## scandium chromium iridium boride (Sc2CrIr5B2) (P4/mbm, No. 127)
N12 results
density of electronic states g(E) within roughly 0.4 eV on either side of the Fermi level: 0.501 states/eV per atom
spin polarisation near the Fermi level: 60.98 %
maximum local spin moment: 2.381 μB

## Ta-Pd-Al compound Ta2PdAl3 (P6_3/mmc, No. 194), neutral antisite Al on the Pd sublattice, 36-atom supercell, referenced to the pure elements
r²SCAN+SOC results
remark: doubtful: it includes the strain energy of another functional's geometry
defect formation enthalpy ΔHf: 1.25 eV